{"formula": "Ta4CoP", "sg": "P4/mcc", "xc": "DFT (PBEsol)", "average DOS within approximately ±0.4 eV of the Fermi level [states/eV per atom]": 0.737}
{"formula": "SrPtCuGa2", "sg": "Cmme", "case": "Al substituting for Ga (5-fold site), 1 in 12", "xc": "r2SCAN meta-GGA", "substitution energy [eV]": 0.15}
{"formula": "ScNiGa2(010) slab", "sg": "Cmcm", "case": "9.5 Å thin film", "xc": "DFT (PBEsol)", "average DOS within approximately ±0.2 eV of the Fermi level [states/eV per atom]": 0.589}
{"formula": "IrPt2Ni3Al6", "sg": "P4mm", "case": "neutral Va_Pt (next to 8 Al, 1 Ni and 5 Pt), 48-site supercell, all Δμ = 0 relative to the elemental phases", "xc": "r2SCAN meta-GGA", "formation enthalpy [eV]": 1.32}
{"formula": "Zn2GeSiN4", "sg": "I-42m", "case": "neutral Va_Si, 40-atom simulation cell", "xc": "DFT (PBEsol)", "net spin magnetization integrated over the cell [Bohr magnetons]": 3.998, "largest atomic spin magnetic moment [Bohr magnetons]": 0.487}
{"formula": "Ba2Al(10-10) slab", "sg": "P-62m", "case": "22.7 Å thin film", "xc": "MACE-MPA-0 (machine-learned potential)", "specific surface energy [J m⁻²]": 0.35}
{"formula": "Sr2Au3Ga6", "sg": "P31m", "xc": "r2SCAN meta-GGA", "average DOS within approximately ±0.4 eV of the Fermi level [states/eV per atom]": 0.390}
{"formula": "HfRh2Ga", "sg": "P4/mmm", "case": "neutral Hf_Rh, 32-site supercell, all Δμ = 0 relative to the elemental phases", "xc": "HSE06 hybrid DFT", "remark": "doubtful: it includes the strain energy of another functional's geometry", "formation enthalpy [eV]": 2.74}
{"formula": "RhAsS(010) slab", "sg": "Pca21", "case": "11.5 Å thin film", "xc": "PBEsol+DMFT", "largest persistent d-electron local moment in the paramagnet [Bohr magnetons]": 0.038, "maximum instantaneous local moment of a d shell [Bohr magnetons]": 1.194}
{"formula": "GdRu2B2(010) slab", "sg": "Fddd", "case": "4.4 Å thin film", "xc": "PBEsol+SOC", "specific surface energy [J m⁻²]": 2.11}
{"formula": "ScZr2Ni2(101) slab", "sg": "P4/mbm", "case": "10.4 Å thin film", "xc": "HSE06 hybrid DFT", "remark": "doubtful: it includes the strain energy of another functional's geometry", "specific surface energy [J m⁻²]": 1.76}
{"formula": "Co3Pd2Ni3", "sg": "P3m1", "case": "Fe_Ni (site 2 of 3), 8.33% Fe-doped", "xc": "r2SCAN meta-GGA", "average DOS within approximately ±0.4 eV of the Fermi level [states/eV per atom]": 0.949, "near-EF spin polarization [%]": -69.74, "net spin magnetization integrated over the cell [Bohr magnetons]": 37.11, "largest atomic spin magnetic moment [Bohr magnetons]": 3.213}
{"formula": "YPd6Zn5", "case": "(010) film, about 12 Å thick ({110} on the underlying tetragonal axes), with Li for the outermost Pd", "xc": "DFT (PBEsol)", "workfunction [eV]": 3.73}
{"formula": "Ru3B", "sg": "Cmcm", "xc": "DFT (PBEsol)", "average DOS within approximately ±0.2 eV of the Fermi level [states/eV per atom]": 0.777}
{"formula": "full-Heusler FeCo2Ge", "case": "Bi_Co, substituted fraction x = 1/16", "xc": "GAM", "remark": "doubtful: it includes the strain energy of another functional's geometry", "substitution energy [eV]": 5.46}
{"formula": "La2HfZrPt2", "sg": "Ibam", "case": "(001) surface, 9.3 Å film", "xc": "DFT (PBEsol)", "average DOS within approximately ±0.2 eV of the Fermi level [states/eV per atom]": 1.070}
{"formula": "γ-molybdenum monocarbide", "sg": "P-6m2", "case": "N_C, substituted fraction x = 1/18", "xc": "optB88-vdW", "average DOS within approximately ±0.4 eV of the Fermi level [states/eV per atom]": 0.206}
{"formula": "Sc4PtNi2Au", "sg": "R-3m", "xc": "SevenNet-0 (machine-learned potential)", "volume per atom [Å3/atom]": 17.5}
{"formula": "Hf2TiSe4Te2", "case": "atomically thin sheet", "xc": "r2SCAN meta-GGA", "a-axis lattice constant [Å]": 3.779, "lattice parameter b [Å]": 19.67, "thickness between the outermost atoms [Å]": 3.390}
{"formula": "double perovskite MgLa2GeO6", "xc": "HISS", "computed largest energy gap near the Fermi level [eV]": 6.819, "computed E_LUMO − E_HOMO [eV]": 6.819}
{"formula": "Cu3Au-type Pt3Sn(111) slab", "case": "11.6 Å thin film", "xc": "mTASK", "workfunction [eV]": 4.91}
{"formula": "HfZr2Ti2N5(010) slab", "sg": "Immm", "case": "8.9 Å thin film", "xc": "WC", "average DOS within approximately ±0.2 eV of the Fermi level [states/eV per atom]": 0.495}
{"formula": "MgSiPAs", "sg": "Cc", "xc": "mTASK", "computed energy gap [eV]": 2.40}
{"formula": "Ga3N2P(10-10) slab", "sg": "P31m", "case": "15.3 Å thin film", "xc": "GAM", "remark": "doubtful: it includes the strain energy of another functional's geometry", "specific surface energy [J m⁻²]": 0.35}